In4Te2SeS in No. 156, neutral tellurium-on-indium antisite defect (Te_{In}) (site 1 of 4), 32-atom host supercell by DFT (LDA) (remark: doubtful: the moment doesn't fit the electron count, so bands are partly filled on this k-mesh) → net spin moment of the cell 0.795 μB, largest spin moment on one atom 0.302 μB